Computed values

At the HSE06@PBE level, a two-dimensional structure of BNO2 (space group Pmm2, no. 25) (1L nanosheet) (remark: doubtful) shows an electron affinity of 6.23 eV. According to GGA-PBEsol, the (100) surface of Hf2N2O (space group C2/m) (17.8 Å film) has an electron affinity of 2.96 eV. At the r²SCAN level, the (110) surface of Rb2SiF6 (space group Fm-3m) (6.1 Å film) shows an electron affinity of 0.79 eV. As measured, In2O3 (Ia-3) has an electron affinity of 4.3 eV. At the GGA-PBE level, the (0001) facet of corundum-type indium oxide (space group R-3c, no. 167) (9.7 Å thick) shows an electron affinity of 5.05 eV. According to DFT-LDA, the (110) facet of zinc-blende boron phosphide (space group F-43m, no. 216) (6.4 Å thick) has an electron affinity of 5.36 eV. According to r²SCAN, the (11-20) facet of PdSeTe (space group P3m1, no. 156) (3.9 Å thick) has an electron affinity of 4.10 eV. At the vdW-DF-C09 level, a two-dimensional structure of F2H4N2Sn (space group C2/m, no. 12) (1L nanosheet) shows an electron affinity of 2.29 eV. At the rev-vdW-DF2 level, a sheet of FeBr3 (space group R-3) (1 layer) shows an electron affinity of 6.52 eV. At the DFT-LDA level, a two-dimensional structure of ordered SnS0.5Se0.5 (space group Amm2, no. 38) (1L nanosheet) (remark: doubtful) shows an electron affinity of 3.56 eV. At the GGA-PBEsol level, the (11-20) facet of PbSeSnTe (space group R3m, no. 160) (6.6 Å thick) shows an electron affinity of 4.09 eV. According to GGA-PBE, the (11-20) facet of Cd2Mn3Te5 (space group R3m, no. 160) (9.0 Å thick) (remark: not the ground state) has an electron affinity of 4.44 eV. At the r²SCAN level, the (001) surface of YNbO4 (space group P2/c) (10.5 Å film) shows an electron affinity of 3.61 eV.